First-principles data

formula, symmetry, case, method, result
Ba3Hf2TiO9, P-3m1, at 300 K, DFT-r2SCAN, cubic forces at classical thermal displacements percent of harmonic 13; four phonon percent of heat carrying phonons scattering 9; tunnelling percent of conductivity 9
Sr2PdPt3Al4, P-4m2, -, DFT-r2SCAN, superconducting gap 0.047 meV; London penetration depth 52 nm; coherence length 1800 nm; Sommerfeld coefficient with phonon enhancement 16 mJ/(K² mol of formula units); states of both spins at Fermi level 0.46 per eV per atom; plasma energy 4.6 eV
Ba3SrSi2O8, P-3m1, electrons, r2SCAN with spin–orbit coupling, Seebeck coefficient at 300 K (doping 1e+18 per cm³) -590 μV/K; Seebeck coefficient at 300 K (doping 1e+19 per cm³) -395 μV/K; Seebeck coefficient at 300 K (doping 1e+20 per cm³) -214 μV/K; Seebeck coefficient at 300 K (doping 1e+21 per cm³) -69 μV/K
chalcopyrite MgSnAs2, -, -, r2SCAN and r2SCAN+rVV10, static permittivity 12.0
K2PdC2, P-3m1, -, DFT-HSE06, electronic permittivity 4.27; refractive index 2.07; birefringence 0.688; reflectance below the gap 0.121; electronic polarisability 14.8 Å³ per formula unit
TlScTe2, R-3m, -, r2SCAN+rVV10, vibrational free energy (50 K) 17 meV/atom; vibrational free energy (100 K) 8 meV/atom; vibrational free energy (200 K) -24 meV/atom; vibrational free energy (298 K) -67 meV/atom; vibrational free energy (600 K) -245 meV/atom; vibrational free energy (1000 K) -542 meV/atom
CsSH, I4/m, n-type conduction, HSE06 with spin–orbit coupling, Seebeck coefficient at 300 K (doping 1e+18 per cm³) -447 μV/K; Seebeck coefficient at 300 K (doping 1e+19 per cm³) -253 μV/K; Seebeck coefficient at 300 K (doping 1e+20 per cm³) -95 μV/K; Seebeck coefficient at 300 K (doping 1e+21 per cm³) -33 μV/K
Ba2PbO3, P-1, at 300 K, DFT-r2SCAN, frequency below which heat is carried in 100 nm grains (50%) 37 cm-1; frequency below which heat is carried in 100 nm grains (90%) 170 cm-1